DFT results

| Crystal | Space group | Theory | Nearest neighbours (Co–O) [Å] | Nearest neighbours (Ni–O) [Å] | Nearest neighbours (Sr–O) [Å] |
|---|---|---|---|---|---|
| Sr2NiCoO6 | #139 | r2SCAN+U | 1.81 | 1.92 | 2.69 |